DFT results

With PET-OMat-S+D3(BJ) (machine-learned potential), we obtain for RbCdP (P4/nmm) a formation energy of -0.34 eV atom⁻¹.